Calculated properties

Compound & Space group & System & Method & Mean nearest neighbour distances (Y–N) [Å] & Mean nearest neighbour distances (Ho–N) [Å] \\
\hline
YxHo1−xN (x = 0.492) & Fm-3m & chemically disordered alloy & DFT (r2SCAN) & 2.44 & 2.43 \\